one calcium atom on an unsupported, defect-free monolayer of 1H-MoSe2, at the top of the penetration barrier by r2SCAN+rVV10 => deformation energy of the sheet 6.50 eV
single boron atom on a suspended single-layer 1H-WS2 membrane with one sulfur atom missing from its upper side, at the top of the permeation barrier by r2SCAN+rVV10 (remark: bonds of the sheet break open) => deformation energy of the sheet 3.04 eV, net spin moment 1 μB
isolated Nb atom on free-standing monolayer h-BN with a 55-77 Stone-Wales defect, at the top of the penetration barrier by r2SCAN+rVV10 (remark: the atom heals the defect) => deformation energy of the sheet 2.10 eV
lone vanadium adatom on suspended monolayer 1H-WSe2 with one W vacancy and its entire first Se coordination shell of six atoms also vacant, at the top of the penetration barrier by r2SCAN+rVV10 => deformation energy of the sheet 0.65 eV
one Nb atom on free-standing monolayer 1T-TiS2 with one S vacancy in the upper face, at the transition state for passing through by r2SCAN+rVV10 => deformation energy of the sheet 4.33 eV
single V atom on freestanding monolayer 1H-MoSe2 with one Mo and three adjacent Se atoms removed from the upper face, at the top of the penetration barrier by r2SCAN+rVV10 => deformation energy of the sheet 0.93 eV
one V atom on free-standing monolayer 1T-TiS2 with two S vacancies, one in each face and as close as they can be, at the transition state for passing through by r2SCAN+rVV10 => deformation energy of the sheet 2.56 eV
one strontium atom on an unsupported 1T-phase HfS2 monolayer with one sulfur vacancy on the upper side, at the top of the penetration barrier by r2SCAN+rVV10 (remark: the path didn't fully converge) => deformation energy of the sheet 4.20 eV
one Sr atom on free-standing monolayer 1H-NbS2 with two S vacancies, one in each face and as close as they can be, at the transition state for passing through by rev-vdW-DF2 => deformation energy of the sheet 2.92 eV